[r2SCAN meta-GGA] magnesium tin oxide (MgSn3O4) in P4mm, #99 (remark: doubtful): hole mass (harmonic mean over directions) = 0.909 m_e